DFT results

Sr2VF7 (P2_1/c)
functional: r²SCAN+U
Pugh ratio (K/G): 2.06
longitudinal speed of sound: 5.44 km s⁻¹
shear-wave speed cs: 2.95 km s⁻¹
mean acoustic wave velocity: 3.29 km s⁻¹
Debye temp.: 414 K
minimum phonon thermal conductivity: 1.1 W m-1 K-1